- diamond cubic Si (space group Fd-3m), interstitial Cd, charge +1, spin 1/2, about Td symmetry, nucleus: Si with 4 Si at 2.34 to 2.47 Å and 1 Cd at 2.54 Å, 2.54 Å from the atom with the most spin, mean of 4 alike: HSE06 hybrid DFT (remark: this charge is never the stable one; probably depends on the cell's size; the isotropic part lacks core polarization) ²⁹Si HFC Axx (principal value of smallest magnitude) -55.7 MHz, ²⁹Si hyperfine parameter A2 (principal values ordered by magnitude) -58.6 MHz, largest-magnitude principal value of the ²⁹Si hyperfine tensor -58.6 MHz